Calculated properties

[RPBE//rev-vdW-DF2] CHC(a) → CH(a) + C(a) on the rhodium (100) surface: activation barrier relative to the adsorbed reactant = 1.21 eV
[r2SCAN] amorphous In-Ga-Zn oxide (In:Ga:Zn = 1:4:1), O atom (bonded to 1 In, 1 Ga and 1 Zn; 3.86 Å from the defect) at interstitial H (charge -1; as a hydroxyl; nearest metals Ga at 2.5 Å, In at 2.7 Å, In at 2.8 Å, In at 3.2 Å and Ga at 3.2 Å) (remark: not checked against measurements; a learned potential made the glass; metals trap two of the electrons, and in HSE06 such forms are almost never as stable as charge +1; without the cell's charged background, about 0.2 eV higher per unit of positive charge; with the core hole its sign may differ): initial-state oxygen 1s core-electron binding energy minus its mean value in the film without defects = -0.24 eV, initial-state contribution to the O 1s binding energy shift, referenced to the same atom with no defect present = -0.07 eV
[r²SCAN+rVV10] Y2O3 glass, reaction Y-O + H2 → Y-H + H-O of one molecule with one Y-O bond, site picked for a low product: 2.28 Å bond, attacked Y coordinated by 6 O, leaving O coordinated by 4 Y at 89°, 100°, 134° to the bond (remark: a learned potential made the glass): calculated Γ-point band gap of the cell before the molecule is introduced = 4.28 eV, calculated Γ-point electronic gap of the cell in the initial state (molecule in place, not yet reacted) = 4.45 eV
[r2SCAN] NiSi2 (Fm-3m), Cd on Ni's site: q_Bader(Cd) = -0.26 e, local magnetic moment on Cd = 0 Bohr magnetons, minimum Cd-Si distance = 2.55 angstrom
[harmonic transition-state theory on r²SCAN+rVV10//rev-vdW-DF2] SiF(CH3)3* dissociation into SiF(CH3)2* and CH3* on W(110) (remark: the same calculation in rev-vdW-DF2 missed its lab check on barriers; a lower path, on which other bonds change too, may exist; only an estimate, as no saddle converged): log10 k_fwd (s⁻¹) at 200 °C = -1.5, log10 k_fwd (s⁻¹) at 300 °C = 0.8, log10 k_fwd (s⁻¹) at 400 °C = 2.4, log10(k_rev/s⁻¹) at 300 °C, per site at unit coverages = -10.1, log10 of the probability of reaction per surface impingement from the gas at 300 °C = -9.4
[HSE06 ΔSCF on r²SCAN geometries] gallium nitride (GaN), Ge-Li pair (GeGa–LiGa), charge -1, atom: Ge with 4 N at 1.82 to 1.90 Å, part of the defect (remark: such values missed their lab check): Ge 2p BE shift referenced to the germanium-on-gallium defect with charge +1 = -0.99 eV
[r²SCAN+rVV10 with HSE06 band edges] stibnite (Sb2S3), Be incorporated on the Sb sublattice (BeSb), substitutional on Wyckoff site 4c, surrounded by 6 sulfur atoms at a mean 2.84 Å, atoms taken from and returned to the pure elements (remark: not checked against measurements): midgap formation energy = -0.74 eV, favoured charge state with the Fermi energy at the middle of the band gap = -1 e
[HSE06 (partly with r²SCAN force constants) + T-matrix and Boltzmann transport] rhombohedral zinc indium gallium oxide (ZnInGaO4) (R3m), B incorporated on the In sublattice (BIn), ordered structural model, 1×10²⁰ neutral defects per cm³, boron displaced from the lattice site on relaxation, like an interstitial with an adjacent vacancy (remark: the same calculation in r2SCAN missed its lab check; the real, disordered material conducts heat much less well): average phonon-defect scattering rate at 1.5 THz = 15 ns⁻¹
[PBEsol ΔSCF on HSE06 geometries] nitrided SiO2 layer on the basal faces of 4H-SiC, C atom (bonded to 1 H at 1.11 Å and 3 Si at 1.86 to 1.90 Å; bonded to the added H; 1.1 Å into the 4H-SiC from the interface at the C face (000-1) of 4H-SiC) at interstitial H (charge 0; spin moment 1 μB; 2.1 Å into the 4H-SiC from the interface at the C face (000-1) of 4H-SiC) in a stack (remark: atoms' shifts narrowly missed their lab check; one small model of the interface): C 1s core-level shift in the initial-state approximation, relative to the average for atoms inside the 4H-SiC in the absence of the defect = -0.02 eV, final-state contribution to the C 1s core-level shift relative to the mean line inside defect-free 4H-SiC = 0.17 eV
[r2SCAN] non-crystalline In–Ga–Zn oxide with [In]:[Ga]:[Zn] = 2:3:1, In atom (bonded to 5 O; 3.14 Å from the defect) at an O vacancy (charge 0; the missing O was bonded to 1 In and 2 Ga; nearest metals Ga at 1.6 Å, In at 1.7 Å, Ga at 2.2 Å, Zn at 2.9 Å and In at 3.1 Å) (remark: not checked against measurements; a learned potential made the glass; with the core hole its sign may differ): initial-state indium 1s core-electron binding energy minus its mean value in the film without defects = 0.38 eV, initial-state contribution to the In 1s binding energy shift, referenced to the same atom with no defect present = 0.10 eV
[HSE06 ΔSCF on r²SCAN+rVV10 geometries] clean m-HfO2(-111), C atom (bonded to 2 H and 2 C; one of 2 alike) of intact adsorbed BuSH, adsorbed at an areal density of 0.76/nm² (remark: its lab check passed, but had no case like this): C 1s core-level binding energy (CLBE, from the surface's pre-adsorption vacuum level, aligned to one measured peak) = 289.97 eV
[r²SCAN+rVV10] otherwise H-covered Si(001)-2×1, reaction GeCl3* + H* → GeCl2* + HCl(g) (elimination from an adsorbed fragment; the group's Cl leaves with the other site's H) at neighbouring atoms of two dimers in one row (Ge-GeCl3 and Ge-H), 2.36 nm² cell (remark: not checked against measurements): Ea = 2.19 eV